Simulation summary

crystal, space group, case, theory, volume [Å³ per atom]
TlRbCs3Br5, P1, -, r2SCAN meta-GGA, 45.2
BiPt4Mn4Sb3, P-43m, -, PET-OMat-S (machine-learned potential), 20.5
Zn2AgAu2Ca, P-3m1, -3% biaxial strain in the (0001) plane, r2SCAN+SOC, 18.7
SrLaAsS, R3m, -, DFT (PBEsol), 27.9
Hf2CSn, R3m, -, r2SCAN meta-GGA, 17.3
W3V2TaC3, P3m1, -, rSCAN, 12.1
MgS2, Pa-3, +1% biaxial strain in the (001) plane, PET-OMAD-S (machine-learned potential), 18.9
rock-salt MgSe, Fm-3m, -, DFT-LDA, 19.6